PBEsol run on Zr3PtRhPdAlIn2 [Pm] finished: incompressibility = 148 GPa
PBEsol run on Pu4As3P [Pm-3m] finished: incompressibility = 84 GPa
MACE-MPA-0 (machine-learned potential) run on Ta4CoSi [I422] finished: incompressibility = 243 GPa
PET-OMAD-S (machine-learned potential) run on Sc5AuAl4 [P4/mmm] finished: incompressibility = 80 GPa
MEAM (force field) run on Ag3Cu2 [I4/mmm] finished: incompressibility = 123 GPa
SevenNet-0 (machine-learned potential) run on Zn3Cd5SeTe7 [Pmm2] finished: incompressibility = 37 GPa
PBEsol run on Mg2AgInSe4 [Cm] finished: incompressibility = 45 GPa
PET-OMat-S (machine-learned potential) run on LiCuIn4P2S4 [Pmn2_1] finished: incompressibility = 52 GPa
r²SCAN run on BaSr3Cu2As2O2 [Pm] finished: incompressibility = 59 GPa
MACE-MPA-0 (machine-learned potential) run on K5AuO2Te [P4/mmm] finished: incompressibility = 23 GPa
r²SCAN run on FeCo3Ge [Cmcm] finished: incompressibility = 190 GPa
r²SCAN run on ScMo2Al2In2 [Imm2] finished: incompressibility = 132 GPa